First-principles data

Within LAK on r2SCAN geometries, an O atom (neighbours In at 2.06 Å (which has 4 O), In at 2.18 Å (5 O), In at 2.20 Å (6 O); 3.26 Å from the defect) at an O vacancy holding one H (charge 0; as H on metal; the missing O was bonded to 2 In and 2 Ga; nearest metals Ga at 2.0 Å, Ga at 2.0 Å, In at 2.5 Å, In at 2.5 Å and In at 3.5 Å) in amorphous In-Ga-Zn oxide (In:Ga:Zn = 2:3:1) (remark: a learned potential made the glass; this form is never the stable one in HSE06) is found to have an integrated s spin density within the atom's PAW sphere of 0.005 electrons and an α minus β p-electron population in the atom's PAW sphere of 0.049 electrons.

A Ni-on-Ba substitution in rhombohedral BTO was studied in HSE (remark: this method missed its lab check on levels), where its 300 K emission peak width (FWHM) for capture of a CBM electron by the +1 charge state equals 0.81 eV.

A surface Mo atom (bonded to 10 Mo, and to C and Al of the adsorbate; 0.2 Å above the adsorbate-free surface's top heavy atom) beside the adsorbed product of the step AlHMe2 → AlMe2* + H* on bare Mo(110) (coverage 0.89 per nm²) was studied in PBEsol ΔSCF on r2SCAN+rVV10 geometries (remark: its lab check passed, but had no case like this; the product may have lower forms), where its Mo 3d5/2 core-level binding energy (CLBE, Fermi-level reference, aligned to one measured peak) equals 227.89 eV and its XPS chemical shift of Mo 3d5/2 from the substrate component equals -0.01 eV.

Within r2SCAN on HSE06 geometries, a Pb-on-Si substitution in beta-silicon nitride (charge -1, spin 1/2, about Cs symmetry, nucleus: N with 2 Si at 1.66 Å and 1 Pb at 2.13 Å, 2.13 Å from the atom with the most spin) (remark: this charge is never the stable one; in a test radical the isotropic part was over 25% off the all-electron value) is found to have an a_iso(¹⁴N) of 37.3 MHz and a ¹⁴N dipolar HFCC A_dip (A∥ = A_iso + 2A_dip) of 5.14 MHz.